Computed values

crystal; symmetry; system; method; remark; result
OsRuFe2P4; Pm; -; DFT-r2SCAN; -; "density of states within about 0.4 eV of the Fermi level 0.322 states/eV per atom; spin polarisation near the Fermi level -16.80 %; shear modulus (Hill average) 126.0 GPa; Young's modulus (Hill average) 317.4 GPa; largest spin moment on one atom 0.476 μB; energy of mixing from RuFeP2 and OsFeP2 in the Pmc21 structure -3.701 meV/atom"
As2 Ga1 In5 Sb4; Pm, monoclinic; substitutional Ge impurity at the Sb site (site 4 of 4), 1 out of 8; DFT-r2SCAN; -; substitution energy 0.57 eV
Ge1 Ni2 Si1 Ta2(010) surface; Pmc2_1, orthorhombic; film thickness 7.1 Å; DFT-PBEsol; -; surface energy 2.63 J/m2
Ge2 Pd1 Y1; P2_1/m, monoclinic; -; DFT-PBEsol; doubtful: it relaxed to a cell whose proportions differ from the given one's by over 8%; density of states within about 0.2 eV of the Fermi level 0.330 states/eV per atom
Co1 Fe4 Ni7; P-1, triclinic; neutral Ni-site vacancy (site 3 of 4), 24-atom cell, chemical potentials of the pure elements; DFT-PBEsol; -; formation energy 2.12 eV
Al1 Ga1 In2 Sb4; P-4m2, tetragonal; neutral In-on-Ga antisite, 32-atom cell, chemical potentials of the pure elements; DFT-r2SCAN; -; formation energy -0.06 eV
Rh3 Sc1 Y2; -; slab model of the (010) surface, approx. thickness: 14 Å, orientation: {110} (parent cubic basis), substitution: Ir for outermost Rh; optB88-vdW; -; work function 3.76 eV
Al6 As5 P1(100) surface; C2, monoclinic; film thickness 6.0 Å; DFT-r2SCAN; -; calculated band gap 0.72 eV
ordered MgZr0.5Ti0.5; P4mm, tetragonal; -; EAM (force field); doubtful: it relaxed to a cell whose proportions differ from the given one's by over 8%; "shear modulus (Hill average) 27.82 GPa; Young's modulus (Hill average) 73.88 GPa; elastic constant C11 130.6 GPa; elastic constant C12 34.75 GPa; elastic constant C13 57.44 GPa; elastic constant C33 86.61 GPa"
Ag1 Hg2 In1 S3 Se1; Cm, monoclinic; -; DFT (LDA); doubtful: it includes the strain energy of another functional's geometry; energy of mixing from AgHg2InS4 and AgHg2InSe4 in the I-42m structure 1.423 meV/atom
Au3 Ba2 Sn1 Zn4; C222, orthorhombic; substitutional Ag impurity at the Zn site (site 2 of 3), 1 out of 12; DFT-r2SCAN; -; substitution energy 0.29 eV
MgSbSe2Br; -; (110) film, about 11 Å thick (on the ordered crystal's own axes), with I for the outermost Br; DFT-PBEsol; -; ionization potential 5.76 eV
Mg2BiN; R-3m; (11-20) surface, 6.6 Å film; DFT-HSE06; doubtful: it includes the strain energy of another functional's geometry; surface energy 1.19 J/m2
Al3 Mn1 Si2 Zr3(10-10) surface; P-62m, hexagonal; film thickness 5.7 Å; r²SCAN+rVV10; -; work function 3.62 eV
Hf2 Rh1 Ti3; R-3m, rhombohedral; neutral Hf-on-Ti antisite, 24-atom cell, chemical potentials of the pure elements; GAM; doubtful: it includes the strain energy of another functional's geometry; formation energy 0.47 eV
Ag1 P2 S6 V1; -; substitutional Zn impurity at the P site in a sheet, 1 out of 4; N12-SX; not the ground state; "calculated widest gap near the Fermi level 0.741 eV; calculated gap between filled and empty levels 0.741 eV; net spin moment of the cell 3 μB; largest spin moment on one atom 1.786 μB"
P1 Pd1 Sc1; Pnma, orthorhombic; neutral Pd-on-P antisite, simulation box of 24 atoms; DFT-r2SCAN; -; "mean outward shift of the defect site's first shell of neighbours 0.077 Å; largest shift of a host atom 0.203 Å"
Cu1 Fe1 O3(0001) surface; R-3, rhombohedral; film thickness 13.6 Å; r²SCAN+rVV10; "not the ground state; doubtful: it includes the strain energy of another functional's geometry"; surface energy 0.83 J/m2
Ba1 Ge1 Rh1 Sr1; R3m, rhombohedral; -; DFT-PBEsol; -; formation energy -0.52 eV/atom
Co5 Mn2 Ni1; I4/mmm, tetragonal; substitutional Li impurity at the Mn site, 1 out of 8; r²SCAN+rVV10; -; "density of states within about 0.4 eV of the Fermi level 0.847 states/eV per atom; spin polarisation near the Fermi level -59.54 %; net spin moment of the cell 62.81 μB; largest spin moment on one atom 3.515 μB"
SrGaBi; Pnma; (100) surface, 12.5 Å film; vdW-DF3-opt1; doubtful: it includes the strain energy of another functional's geometry; surface energy 0.77 J/m2
As2 Na1 Pb2 Rb1(11-20) surface; P3m1, trigonal; film thickness 4.3 Å; DFT-r2SCAN; -; surface energy 0.34 J/m2
Au1 Nb5 Pd4(110) surface; P4/mmm, tetragonal; film thickness 7.9 Å; r²SCAN+D3(BJ); -; density of states within about 0.2 eV of the Fermi level 0.941 states/eV per atom
As2 Ir1 Sc6(10-10) surface; P-62m, hexagonal; film thickness 19.0 Å; r²SCAN+D3(BJ)-ATM+SOC; -; calculated band gap 0.00 eV